Task: estimate the r2SCAN result for the dilute limit of Nb doping in MAX-phase SnHf2N.
Answer: heat of solution of Nb -0.22 eV, heat of solution of Nb at saturation 0.17 eV and change of volume by one atom of Nb -0.7 Å³